r²SCAN ΔSCF on r²SCAN+rVV10 geometries gives a W atom (in F5W; bonded to 5 F, and to N of the surface) of the adsorbed product of the step WF6 → WF5* + F* on bare GaN(10-10) (coverage 1.01 per nm²) (remark: not checked against measurements; the product may have lower forms; less sure, as electrons probably drifted into a level that the hole pulls down; less sure for a transition metal in a compound) an EB(W 4f7/2) − EB(W 4f7/2 of W bonded to 6 F in gas-phase WF6) of -4.66 eV and a W 4f7/2 final-state shift (screening part only) vs. W bonded to 6 F in WF6(g) of -3.11 eV.
TASK gives an O vacancy near the interface of Si2N2O on Si(001) (4.5 Å into the amorphous Si2N2O from interface 1, at a site bonded to 2 Si) (remark: one site in one model; shallow levels aren't counted) a most stable charge state over the full Si bandgap of 0.00 e.